Calculations on a vacancy of Mo in amorphous MoN (mean over sites) with RPBE on r²SCAN geometries (remark: not checked against measurements; a learned potential made the glass; sites were chosen for an easy hop of the host's atom) yield a barrier for a neighbouring Mo atom to hop in of 1.25 eV.